Simulation summary

| formula | symmetry | case | method | remark | result |
|---|---|---|---|---|---|
| 0.25 ML O(hcp)/Ru(0001)-(2×2) | - | O atom (bonded to C, and to 2 Ru of the surface) of intact adsorbed butanal, θ = 0.99 nm⁻² | r²SCAN+rVV10 | - | d(O–C) 1.40 angstrom; smallest r(O–Ru) to a substrate atom 2.13 angstrom; maximum O–Ru bond distance to the substrate 2.14 angstrom; height z (z = 0 at the top heavy atom of the adsorbate-free surface) 0.6 angstrom |
| bare (100)-oriented silicon surface with asymmetric dimers in a primitive (2×2) pattern | - | O atom (bonded to C and Ti, and to Si of the surface; one of 2 alike) of intact adsorbed Ti(OMe)4, θ = 0.85 nm⁻² | r²SCAN+rVV10 | - | d(O–C) 1.44 angstrom; d(O–Ti) 2.09 angstrom; adsorbate–surface O–Si bond length 1.78 angstrom; height z (z = 0 at the top heavy atom of the adsorbate-free surface) 1.2 angstrom |
| amorphous SiO2 with 4.1 OH per nm² | - | O atom (in a molecule with no bond to the surface; bonded to C; accepting 2 H bonds from O) of intact adsorbed acetic acid, coverage 0.69 per nm² | r²SCAN+rVV10 | one small patch, and a learned potential made the glass; the surface is metastable, as it has a lower form | d(O–C) 1.23 angstrom; length of the shortest hydrogen bond accepted from O (H to acceptor) 1.74 angstrom; height z (z = 0 at the top heavy atom of the adsorbate-free surface) -0.3 angstrom |
| amorphous HfO2 surface with OH at an areal density of 6.7 nm⁻² | - | O atom (in CO2; bonded to C; accepting an H bond from O) of reacted CO2 (turned into CHO3 (with OH from the slab, on Hf)), θ = 0.84 nm⁻² | r²SCAN+rVV10 | one small patch, and a learned potential made the glass; other products may be lower | d(O–C) 1.23 angstrom; H···A contact length of the accepted hydrogen bond (D = O) 1.56 angstrom; height z (z = 0 at the top heavy atom of the adsorbate-free surface) -0.2 angstrom |
| 4H-silicon carbide | P63mc | F_i–O_i center, 4H structure, net charge +1, Cs-symmetric geometry | HSE06 at r²SCAN's lattice | - | length of the defect's O-C bond 1.384 angstrom; length of the defect's F-C bond 1.425 angstrom |
| amorphous Al2O3 with 7.2 OH per nm² | - | O atom (bonded to C, and to Al of the surface) of intact adsorbed MeCHO, coverage 0.90 per nm² | r²SCAN+rVV10 | one small patch, and a learned potential made the glass; the surface is metastable, as it has a lower form; at best metastable, as a reacted form is lower | d(O–C) 1.23 angstrom; adsorbate–surface O–Al bond length 2.00 angstrom; height z (z = 0 at the top heavy atom of the adsorbate-free surface) -0.1 angstrom |
| Mo(110) surface with a 1/2 ML (2×1) oxygen overlayer in threefold sites | - | O atom (in CO; bonded to C) of reacted W(CO)6 (split into C5O5W (on Mo and O) and CO (on Mo)), θ = 0.89 nm⁻² | r²SCAN+rVV10 | other products may be lower | d(O–C) 1.17 angstrom; height z (z = 0 at the top heavy atom of the adsorbate-free surface) 1.6 angstrom |
| adsorbate-free Cu (111) facet | - | O atom (bonded to C, and to 2 Cu of the surface) of intact adsorbed HCHO, θ = 1.14 nm⁻² | r²SCAN+rVV10 | - | d(O–C) 1.34 angstrom; smallest r(O–Cu) to a substrate atom 2.05 angstrom; maximum O–Cu bond distance to the substrate 2.06 angstrom; height z (z = 0 at the top heavy atom of the adsorbate-free surface) 1.6 angstrom |